La<sub>2</sub>Zr<sub>2</sub>O<sub>5</sub>S<sub>2</sub> (space group I4/mmm); HSE06; computed band gap: 3.27 eV
MgAl<sub>2</sub>O<sub>4</sub> (space group Cmm2); HSE06; computed minimum direct band gap: 6.71 eV; mass density: 3.59 g/cm3 [measured: MgAl2O4 (Fd-3m): density = 3.58 g/cm³ (293 K)]
Al<sub>3</sub>(CN<sub>2</sub>)<sub>3</sub>N (space group R3); r2SCAN; computed minimum direct band gap: 3.44 eV
Ba4Ag3Si20 (space group Pm-3n); r2SCAN; heat of formation: -0.22 eV per atom
Ag3VTe4 (space group P-43m); HSE06 with spin-orbit coupling; computed band gap: 1.09 eV
Hf<sub>5</sub>Tl<sub>2</sub>B<sub>8</sub> (space group R-3m); r2SCAN; heat of formation: -0.82 eV per atom
HfZrO4 (space group P21/c); HSE06; computed band gap: 5.37 eV
Zn3Re4Si5O6N10 (space group R3m), (10-11) surface; PBEsol (remark: may be polar); surface energy σ: 2.01 J/m2
BiTaO<sub>5</sub> (space group Cc); r2SCAN; V/N: 12.7 Å3/atom
CrNbMo<sub>2</sub>O<sub>10</sub> (space group Pmn2<sub>1</sub>); r²SCAN+U; largest atom-resolved magnetic moment: 2.31 Bohr magnetons; μ<sub>0M</sub>: 0.00 T; E(lowest non-FM order) − E(FM): -8 meV per magnetic atom
La<sub>3</sub>InO<sub>6</sub> (space group P2<sub>1</sub>/c); r2SCAN; static relative permittivity: 40.8
HfMnAs<sub>2</sub> (space group P-3m1); r2SCAN (remark: the magnetic order is undecided); largest atom-resolved magnetic moment: 3.98 Bohr magnetons; μ<sub>0M</sub>: 0.65 T; magnitude of the spin polarisation of the Fermi-level density of states: 3 %; E(lowest non-FM order) − E(FM): 2 meV per magnetic atom
Rb<sub>2</sub>BaSi<sub>2</sub>Te<sub>2</sub>O<sub>12</sub> (space group R-3); r²SCAN+rVV10; computed band gap: 4.00 eV
InSbO<sub>3</sub> (space group R-3); HSE06; computed minimum direct band gap: 4.21 eV; computed band-gap energy (incl. SOC): 4.06 eV
Sr2FeTiO6 (space group I4/m); HSE06; computed minimum direct band gap: 1.53 eV
Ti<sub>3</sub>WRu<sub>3</sub> (space group R-3); r2SCAN; mass density: 10.21 g/cm3; energy of cohesion: 6.48 eV per atom; total density of states (TDOS) at E<sub>F</sub>: 0.233 per eV per atom
VTc<sub>2</sub>Sb(221) slab (space group Fm-3m); r²SCAN+rVV10; surface energy σ: 2.54 J/m2
Na<sub>3</sub>SF (space group Pm-3m); r2SCAN; hydrogenic donor binding energy: 41.75 meV; hydrogenic donor radius: 12.9 Å; static dielectric constant for point-charge screening: 13.8
SrSc<sub>2</sub>Se<sub>4</sub> (space group P2/m); HSEsol; magnetic moment per atom: 0.00 μ_B/atom
Rb<sub>2</sub>NaRuBr<sub>6</sub> (space group C2/m); r²SCAN+rVV10; V/N: 30.8 Å3/atom
chalcopyrite MgSiAs<sub>2</sub>, hydrogen at an interstitial site (H<sub>i</sub>); r²SCAN+rVV10, against HSE06's band edges; defect donor level below the conduction band edge: 0.78 eV; acceptor level position above E<sub>v</sub>: 1.00 eV; ionisation energy of the defect's deepest level with respect to the closer band edge: 0.78 eV; formation energy of H_i⁺ at the VBM: 0.81 eV
Hf<sub>2</sub>NbCo<sub>3</sub> (space group R-3m); r2SCAN (remark: with spin-orbit coupling); energy relative to competing phases: 141 meV per atom
MnGa<sub>6</sub> (space group P2<sub>1</sub>/m); r2SCAN; shear modulus G: 25 GPa; modulus of elasticity: 67 GPa
Na3TaO4 (space group I-43m); HSE06; computed minimum direct band gap: 6.40 eV
BeF<sub>2</sub> (space group C2/m); r²SCAN+rVV10; heat of formation: -3.50 eV per atom [measured: BeF2 (phase not stated): formation enthalpy = -1026.8 kJ/mol, or -3.5474 eV/atom (298 K)]
GeSeS (space group P2<sub>1</sub>/c); r²SCAN+rVV10; mass density: 3.61 g/cm3; energy relative to competing phases: 15 meV per atom; energy of cohesion: 3.62 eV per atom [measured: GeSeS (β): density = 3.6 g/cm³ (phase obtained by shock compression)]
RbGaPo2 (space group C2/c); HSE06; heat of formation: -0.65 eV per atom
Ca2ZrO4 (space group Pbam), (130) surface; r2SCAN; surface energy σ: 1.26 J/m2
hexagonal La2O2S (space group P-3m1); HSE06; computed minimum direct band gap: 4.42 eV; computed band-gap energy (incl. SOC): 4.05 eV
MgAl<sub>2</sub>SbAsSe<sub>4</sub> (space group P3m1), hydrogen at an interstitial site (H<sub>i</sub>); the study of a defect (r²SCAN+rVV10, against HSE06's band edges); defect formation enthalpy at mid-gap E<sub>F</sub> under the growth conditions most favourable to the defect: 1.15 eV
Hf3GeSi5 (space group Cmcm), (021) surface; r2SCAN; surface energy σ: 1.36 J/m2
PtTl2 (space group P63/mmc); r2SCAN; shear modulus G: 3 GPa; modulus of elasticity: 9 GPa